Relaxed structures from a DFT study of As on Ga's site at the As core of the perfect 60° dislocation in GaAs (F-43m)

They can include metastable forms and reference structures, such as a clean host or a free molecule. Learned potentials proposed many of the starting structures, and made any amorphous part.

The defect in the dipole's cell (As289Ga287, charge +2), relaxed in r2SCAN:
576
Lattice="18.9511 -19.7375 -0.8986 22.6495 19.7375 0.508 0 0 16.0337" pbc="T T T"
As 24.815 -0.429 -0.205
As 23.008 -3.703 0.03
Ga 18.339 -2.87 0.018
Ga 25.316 -2.865 0.032
As 16.098 -3.74 0.102
As 20.653 -16.861 0.199
Ga 23.033 -16.034 0.192
As 23.191 -13.565 0.236
As 25.605 -10.274 0.245
Ga 20.923 -9.447 0.228
As 20.868 -6.986 0.172
As 27.953 -6.912 0.226
Ga 16.263 -6.189 0.224
Ga 23.175 -6.167 0.155
As 30.333 -3.43 0.202
Ga 16.127 -16.039 0.257
As 16.279 -13.585 0.313
Ga 25.549 -12.765 0.265
Ga 18.578 -12.737 0.262
As 18.621 -10.279 0.265
Ga 27.947 -9.427 0.296
Ga 30.296 -5.983 0.288
Ga 14.066 -9.487 0.367
As 14.008 -7.059 0.366
Ga 11.644 -3.024 0.401
As 11.175 -0.644 0.406
As 11.779 -10.283 0.478
Ga 32.876 -2.736 0.498
Ga 9.455 -6.353 0.573
As 7.154 -7.051 0.699
As 9.45 -3.954 0.661
As 40.433 -0.436 0.651
As 33.505 -0.318 0.734
Ga 35.916 0.441 0.687
Ga 5.165 -2.861 0.847
As 36.467 2.863 0.826
Ga 34.442 7.043 0.941
As 5.716 -0.436 1.046
Ga 1.204 0.44 1.022
Ga 32.14 3.966 1
As 32.131 6.356 1.047
Ga 8.104 0.415 1.086
As 29.905 3.106 1.138
Ga 29.812 10.275 1.146
As 8.837 2.785 1.182
Ga 27.564 7.072 1.235
As 27.522 9.493 1.246
Ga 11.377 3.492 1.329
As 11.322 6.027 1.29
As 13.659 9.46 1.296
Ga 22.976 10.284 1.347
Ga 25.327 13.588 1.322
Ga 25.448 3.744 1.421
As 18.414 6.164 1.429
As 25.315 6.188 1.355
Ga 13.662 6.947 1.357
Ga 20.721 6.991 1.415
As 20.672 9.45 1.381
Ga 16.007 10.283 1.362
As 23.026 12.74 1.371
As 16.064 12.768 1.361
Ga 18.425 13.562 1.395
As 25.499 16.042 1.396
Ga 20.996 16.866 1.449
As 16.268 2.853 1.512
As 23.211 2.863 1.522
Ga 18.572 3.703 1.523
As 18.622 16.024 1.452
As 14.451 -0.517 1.654
Ga 16.688 0.408 1.721
As 21.353 -0.435 1.789
As 28.268 -0.356 1.79
Ga 23.614 0.425 1.759
As 19.515 -3.71 2.043
Ga 21.793 -2.876 2.007
As 26.597 -3.652 2.081
Ga 14.931 -2.922 2.089
Ga 28.945 -2.767 2.135
Ga 30.268 0.902 2.071
As 17.205 -16.882 2.25
Ga 19.539 -16.02 2.211
Ga 22.036 -12.732 2.24
As 22.088 -10.266 2.234
Ga 24.416 -9.449 2.237
As 17.415 -7.005 2.229
As 24.382 -6.974 2.176
Ga 19.695 -6.168 2.169
Ga 26.709 -6.131 2.204
As 19.708 -13.561 2.259
Ga 15.185 -12.741 2.33
As 15.204 -10.307 2.349
As 29.116 -10.31 2.319
Ga 17.481 -9.457 2.273
As 31.473 -6.881 2.322
Ga 12.864 -6.286 2.386
As 12.752 -3.869 2.368
Ga 10.631 -9.528 2.503
As 10.602 -7.123 2.543
Ga 33.853 -6.118 2.461
As 34.015 -3.635 2.507
Ga 36.453 -2.861 2.564
Ga 6.061 -6.219 2.728
Ga 8.439 -3.1 2.727
As 36.975 -0.431 2.68
Ga 39.357 0.422 2.665
As 6.146 -3.785 2.825
Ga 32.574 0.728 2.78
Ga 35.467 3.781 2.847
As 35.543 6.203 2.917
As 2.266 -0.415 3.027
Ga 4.635 0.439 3.047
As 33.176 3.082 2.971
As 9.049 -0.736 3.06
As 5.198 2.865 3.107
Ga 30.996 7.105 3.075
As 30.961 9.508 3.125
Ga 7.63 3.642 3.17
Ga 28.762 3.897 3.161
As 7.755 6.125 3.184
As 28.718 6.305 3.22
Ga 10.133 6.903 3.269
As 24.11 9.454 3.344
Ga 12.486 10.329 3.279
Ga 26.39 10.299 3.266
As 26.416 12.736 3.31
As 12.67 2.721 3.373
As 26.598 2.911 3.429
As 14.881 6.135 3.384
As 21.883 6.161 3.423
Ga 17.213 6.976 3.418
Ga 24.163 7.005 3.364
As 17.179 9.45 3.374
Ga 19.51 10.268 3.384
As 19.568 12.732 3.397
Ga 21.896 13.565 3.384
As 22.089 16.023 3.446
Ga 24.419 16.889 3.413
Ga 13.138 0.263 3.538
Ga 14.996 3.656 3.467
Ga 22.043 3.706 3.511
As 19.766 2.862 3.551
Ga 27.039 0.497 3.742
As 17.873 -0.438 3.777
As 24.816 -0.432 3.803
Ga 20.145 0.417 3.756
As 23.007 -3.707 4.042
Ga 18.336 -2.874 4.026
Ga 25.315 -2.868 4.042
As 16.096 -3.741 4.109
As 20.641 -16.856 4.212
Ga 23.01 -16.015 4.21
As 23.183 -13.551 4.249
Ga 20.923 -9.452 4.239
As 20.866 -6.99 4.183
As 27.953 -6.915 4.232
Ga 16.263 -6.192 4.234
Ga 23.174 -6.172 4.166
As 30.333 -3.432 4.209
Ga 16.128 -16.036 4.269
As 16.276 -13.58 4.327
Ga 25.54 -12.75 4.275
Ga 18.578 -12.739 4.272
As 18.618 -10.28 4.276
As 25.601 -10.265 4.255
Ga 27.947 -9.431 4.3
Ga 30.296 -5.986 4.294
Ga 14.075 -9.516 4.368
As 14.022 -7.096 4.354
Ga 11.637 -3.047 4.376
As 11.115 -0.678 4.415
As 11.79 -10.318 4.471
Ga 32.877 -2.736 4.504
Ga 9.46 -6.407 4.579
As 7.149 -7.07 4.704
As 9.465 -4.019 4.667
As 40.428 -0.435 4.662
As 33.506 -0.317 4.741
Ga 35.917 0.446 4.695
Ga 5.137 -2.87 4.846
As 36.466 2.87 4.836
Ga 34.446 7.017 4.941
Ga 8.069 0.335 4.996
Ga 1.195 0.445 5.041
Ga 32.139 3.958 5.007
As 5.671 -0.448 5.064
As 29.904 3.098 5.145
As 32.131 6.346 5.054
As 8.8 2.732 5.17
Ga 27.561 7.063 5.242
Ga 29.807 10.258 5.152
Ga 11.325 3.456 5.311
As 11.311 6.003 5.298
As 13.654 9.449 5.304
As 27.516 9.483 5.253
Ga 25.318 13.579 5.33
Ga 25.447 3.739 5.428
As 18.403 6.153 5.435
As 25.312 6.182 5.362
Ga 13.651 6.931 5.362
Ga 20.713 6.982 5.422
As 20.665 9.442 5.388
Ga 16.002 10.276 5.37
Ga 22.969 10.277 5.355
As 23.017 12.734 5.379
As 16.061 12.762 5.37
Ga 18.422 13.559 5.405
As 25.48 16.034 5.404
As 16.245 2.839 5.513
As 23.211 2.858 5.528
Ga 18.557 3.69 5.529
As 18.619 16.022 5.463
Ga 20.993 16.865 5.463
As 14.368 -0.529 5.705
Ga 16.637 0.391 5.738
As 21.353 -0.439 5.792
As 28.268 -0.36 5.797
Ga 23.614 0.421 5.764
Ga 21.788 -2.881 6.017
As 19.507 -3.712 6.055
As 26.598 -3.656 6.089
Ga 14.943 -2.924 6.103
Ga 28.945 -2.77 6.142
Ga 30.27 0.896 6.079
Ga 19.539 -16.02 6.231
As 22.088 -10.268 6.248
As 17.409 -7.005 6.243
As 24.383 -6.978 6.188
Ga 19.691 -6.169 6.18
Ga 26.71 -6.134 6.212
As 17.205 -16.882 6.262
As 19.708 -13.561 6.271
Ga 15.18 -12.733 6.347
Ga 22.036 -12.734 6.259
As 29.114 -10.312 6.325
Ga 17.476 -9.457 6.286
Ga 24.418 -9.454 6.253
As 31.472 -6.882 6.329
As 12.792 -3.944 6.302
As 15.194 -10.296 6.375
Ga 12.88 -6.354 6.372
Ga 10.642 -9.593 6.498
As 10.623 -7.203 6.523
Ga 33.852 -6.118 6.469
As 34.012 -3.635 6.515
Ga 36.449 -2.86 6.573
Ga 6.048 -6.251 6.73
Ga 8.395 -3.192 6.69
As 36.973 -0.43 6.688
Ga 39.354 0.422 6.678
As 6.101 -3.818 6.822
Ga 32.575 0.728 6.789
Ga 35.466 3.786 6.861
As 35.539 6.209 6.937
As 8.838 -0.789 7.046
As 2.257 -0.413 7.045
As 33.175 3.082 6.982
Ga 4.619 0.452 7.067
As 5.186 2.873 7.115
Ga 7.615 3.64 7.149
Ga 30.992 7.091 7.082
As 30.957 9.491 7.131
Ga 28.761 3.889 7.168
As 7.752 6.122 7.185
As 28.714 6.295 7.227
Ga 10.128 6.902 7.269
Ga 12.485 10.328 7.285
Ga 26.382 10.287 7.272
As 26.402 12.722 7.317
As 12.643 2.738 7.4
As 26.596 2.907 7.437
As 14.876 6.128 7.393
As 21.881 6.157 7.429
Ga 17.212 6.971 7.427
Ga 24.16 7 7.37
As 17.178 9.446 7.383
As 24.103 9.447 7.35
Ga 19.51 10.265 7.394
As 19.568 12.73 7.406
Ga 21.897 13.564 7.395
Ga 24.423 16.888 7.431
Ga 15.004 3.65 7.48
Ga 22.044 3.704 7.516
As 22.091 16.022 7.458
As 19.768 2.86 7.553
Ga 13.201 0.342 7.675
Ga 27.039 0.493 7.749
As 17.879 -0.44 7.772
As 24.817 -0.435 7.809
Ga 20.151 0.415 7.756
As 23.009 -3.708 8.049
Ga 18.33 -2.874 8.042
Ga 25.316 -2.87 8.049
As 16.084 -3.741 8.129
As 11.033 -0.927 8.124
As 20.649 -16.859 8.229
Ga 23.028 -16.03 8.243
Ga 20.922 -9.451 8.248
As 20.867 -6.989 8.191
As 27.953 -6.917 8.24
Ga 16.255 -6.192 8.248
Ga 23.175 -6.171 8.174
As 30.333 -3.432 8.217
Ga 16.126 -16.037 8.279
As 16.275 -13.582 8.337
As 23.188 -13.563 8.266
Ga 25.55 -12.776 8.295
Ga 18.576 -12.739 8.283
As 18.618 -10.281 8.284
As 25.606 -10.282 8.269
Ga 27.947 -9.433 8.308
Ga 30.296 -5.986 8.302
Ga 11.639 -3.292 8.306
Ga 14.061 -9.489 8.397
As 13.999 -7.059 8.4
As 11.779 -10.299 8.507
Ga 32.876 -2.736 8.513
Ga 9.459 -6.557 8.55
As 9.457 -4.193 8.569
As 7.129 -7.105 8.707
As 40.426 -0.436 8.674
Ga 35.916 0.445 8.704
As 33.505 -0.317 8.751
As 36.464 2.868 8.846
Ga 5.157 -2.872 8.86
Ga 7.978 0.418 9.029
Ga 32.14 3.962 9.018
Ga 34.444 7.031 8.966
As 5.641 -0.43 9.095
Ga 1.194 0.444 9.063
As 32.13 6.35 9.066
As 8.792 2.767 9.171
As 29.904 3.103 9.157
Ga 27.556 7.051 9.25
Ga 29.793 10.229 9.159
As 11.311 6.029 9.309
As 13.657 9.456 9.311
As 27.504 9.467 9.26
Ga 25.325 13.585 9.34
Ga 11.349 3.5 9.355
Ga 25.445 3.734 9.436
As 18.413 6.162 9.443
As 25.307 6.176 9.371
Ga 13.661 6.941 9.374
Ga 20.721 6.989 9.429
As 20.671 9.448 9.397
Ga 16.006 10.28 9.378
Ga 22.976 10.281 9.364
As 23.024 12.738 9.389
As 16.061 12.765 9.377
Ga 18.423 13.56 9.413
As 25.492 16.04 9.42
As 16.269 2.854 9.52
As 23.209 2.857 9.535
Ga 18.578 3.701 9.534
As 18.617 16.024 9.47
Ga 20.989 16.866 9.473
As 14.41 -0.505 9.727
Ga 16.68 0.41 9.733
As 21.358 -0.439 9.794
As 28.269 -0.358 9.806
Ga 23.618 0.421 9.77
Ga 21.792 -2.88 10.023
As 19.513 -3.713 10.06
As 26.599 -3.655 10.097
Ga 14.913 -2.929 10.113
Ga 30.269 0.899 10.088
Ga 19.539 -16.021 10.24
As 17.412 -7.008 10.248
As 24.384 -6.976 10.194
Ga 19.693 -6.17 10.187
Ga 26.711 -6.133 10.22
Ga 28.946 -2.769 10.151
As 9.703 -0.92 10.209
As 17.204 -16.882 10.27
As 19.708 -13.561 10.28
Ga 22.035 -12.731 10.266
As 22.089 -10.266 10.254
As 29.117 -10.302 10.335
Ga 17.478 -9.459 10.293
Ga 24.418 -9.452 10.257
As 31.474 -6.878 10.338
Ga 15.18 -12.735 10.355
As 15.197 -10.299 10.382
Ga 12.847 -6.27 10.421
As 12.711 -3.83 10.404
Ga 10.635 -9.544 10.541
Ga 33.854 -6.115 10.477
As 34.013 -3.633 10.524
As 10.598 -7.139 10.583
Ga 8.569 -3.177 10.56
Ga 36.451 -2.859 10.582
Ga 6.089 -6.184 10.73
As 36.972 -0.43 10.697
Ga 39.353 0.422 10.688
As 6.219 -3.738 10.816
Ga 32.573 0.727 10.799
Ga 35.465 3.784 10.871
As 35.54 6.207 10.95
As 33.174 3.082 10.992
As 2.264 -0.418 11.058
As 5.21 2.842 11.148
Ga 30.996 7.102 11.095
As 30.96 9.505 11.145
Ga 4.65 0.403 11.166
Ga 7.644 3.603 11.193
Ga 28.762 3.896 11.18
As 7.77 6.099 11.218
As 28.717 6.303 11.238
Ga 10.138 6.917 11.29
Ga 12.49 10.334 11.294
Ga 26.401 10.31 11.28
As 26.439 12.752 11.321
As 12.713 2.804 11.409
As 26.597 2.911 11.447
As 14.9 6.163 11.402
As 21.889 6.166 11.439
Ga 17.231 6.993 11.434
Ga 24.168 7.011 11.379
As 17.188 9.463 11.391
As 24.118 9.462 11.36
Ga 19.518 10.274 11.401
As 19.572 12.737 11.414
Ga 21.899 13.567 11.403
Ga 24.418 16.89 11.441
Ga 15.05 3.694 11.487
Ga 22.051 3.711 11.525
As 22.089 16.024 11.465
As 19.775 2.868 11.564
Ga 13.269 0.402 11.672
As 17.898 -0.432 11.776
As 24.818 -0.432 11.817
Ga 20.166 0.422 11.758
Ga 27.04 0.497 11.758
Ga 18.334 -2.871 12.04
As 16.09 -3.744 12.122
As 23.01 -3.706 12.056
Ga 25.318 -2.867 12.057
As 20.652 -16.86 12.234
Ga 23.029 -16.02 12.24
As 20.868 -6.988 12.199
As 27.954 -6.912 12.25
Ga 23.176 -6.17 12.181
As 30.333 -3.43 12.226
As 11.096 -0.621 12.18
Ga 16.125 -16.037 12.287
As 16.277 -13.582 12.344
As 23.188 -13.555 12.27
Ga 25.546 -12.759 12.299
Ga 18.577 -12.738 12.29
As 18.62 -10.281 12.292
As 25.606 -10.271 12.273
Ga 20.923 -9.45 12.255
Ga 27.948 -9.427 12.319
Ga 16.26 -6.195 12.251
Ga 30.297 -5.984 12.312
Ga 14.064 -9.488 12.397
As 14.003 -7.059 12.397
As 11.783 -10.296 12.521
Ga 11.608 -3.055 12.472
Ga 32.876 -2.736 12.522
Ga 9.446 -6.351 12.597
As 7.147 -7.043 12.72
As 9.413 -3.933 12.669
As 40.427 -0.434 12.683
Ga 35.915 0.444 12.713
Ga 5.146 -2.833 12.848
As 33.504 -0.317 12.76
As 36.465 2.867 12.855
As 8.8 0.356 12.962
Ga 32.139 3.963 13.028
Ga 34.443 7.033 12.975
As 5.829 -0.505 13.065
Ga 1.197 0.439 13.068
As 32.131 6.352 13.076
As 8.992 2.845 13.232
As 29.903 3.105 13.166
Ga 29.812 10.279 13.168
As 11.352 6.085 13.322
Ga 27.565 7.074 13.258
As 13.67 9.481 13.322
As 27.522 9.496 13.27
Ga 25.328 13.578 13.342
Ga 11.47 3.585 13.389
Ga 25.45 3.745 13.445
As 25.316 6.19 13.38
Ga 13.69 6.978 13.387
Ga 20.725 6.993 13.439
As 20.673 9.451 13.405
Ga 16.017 10.295 13.388
Ga 22.977 10.282 13.372
As 23.026 12.735 13.394
As 16.068 12.776 13.387
Ga 18.429 13.566 13.422
As 25.502 16.021 13.409
As 16.279 2.865 13.535
As 23.214 2.865 13.546
Ga 18.583 3.71 13.547
As 18.418 6.17 13.453
As 18.622 16.027 13.479
Ga 20.995 16.867 13.482
As 14.48 -0.498 13.695
Ga 16.72 0.425 13.745
As 21.359 -0.433 13.805
As 28.267 -0.356 13.816
Ga 23.619 0.426 13.779
Ga 21.791 -2.875 14.029
As 19.511 -3.709 14.066
As 26.599 -3.652 14.106
Ga 14.944 -2.923 14.111
Ga 30.268 0.902 14.099
Ga 19.539 -16.02 14.242
As 24.384 -6.974 14.202
Ga 19.694 -6.166 14.193
Ga 26.711 -6.131 14.229
Ga 28.946 -2.767 14.16
As 17.206 -16.884 14.276
As 19.709 -13.56 14.286
Ga 22.035 -12.729 14.273
As 22.09 -10.264 14.262
As 29.117 -10.298 14.346
Ga 17.48 -9.457 14.3
Ga 24.418 -9.449 14.265
As 17.414 -7.006 14.255
As 31.474 -6.875 14.348
Ga 15.181 -12.733 14.36
As 15.198 -10.295 14.385
Ga 12.863 -6.274 14.414
As 12.76 -3.845 14.42
Ga 10.629 -9.509 14.533
Ga 33.854 -6.114 14.487
As 34.013 -3.632 14.533
As 10.597 -7.098 14.574
Ga 36.45 -2.86 14.59
Ga 8.411 -3.067 14.73
As 36.972 -0.432 14.705
Ga 39.352 0.421 14.694
Ga 6.066 -6.209 14.756
As 6.126 -3.774 14.834
Ga 32.573 0.728 14.807
Ga 35.465 3.784 14.879
Ga 4.694 0.384 15.015
As 33.175 3.083 15
As 35.541 6.207 14.956
As 2.291 -0.42 15.053
As 5.221 2.834 15.12
Ga 30.997 7.114 15.101
As 9.091 -0.69 15.154
Ga 7.644 3.62 15.215
Ga 28.763 3.903 15.188
As 7.771 6.112 15.198
As 28.719 6.311 15.245
As 30.961 9.52 15.151
Ga 10.142 6.922 15.302
Ga 12.49 10.338 15.306
Ga 26.395 10.305 15.293
As 26.421 12.741 15.334
As 12.713 2.751 15.418
As 14.898 6.152 15.413
As 21.888 6.166 15.448
Ga 17.227 6.989 15.446
Ga 24.167 7.01 15.389
As 17.188 9.461 15.4
As 24.114 9.458 15.369
Ga 19.518 10.275 15.411
As 19.575 12.737 15.422
Ga 21.904 13.568 15.409
Ga 24.441 16.889 15.433
As 26.598 2.916 15.456
Ga 15.032 3.676 15.504
Ga 22.05 3.712 15.536
As 22.104 16.025 15.47
Ga 13.2 0.295 15.582
As 19.775 2.869 15.576
As 17.904 -0.431 15.795
Ga 20.169 0.423 15.775
Ga 27.038 0.5 15.768
